First-principles data

Task: estimate the r²SCAN result for the vacancy–vacancy complex (VO–VHf) in monoclinic hafnium oxide in #14 (O site with Hf coordination number 3 and average bond distance 2.08 Å, supercell moment 1 μB for charge +1, 0 μB for charge 0) (remark: from an extrapolated curve; such barriers missed their lab check, and real ones can be far lower).
Answer: Marcus-theory energy barrier to electron capture, initial charge +1 1.26 eV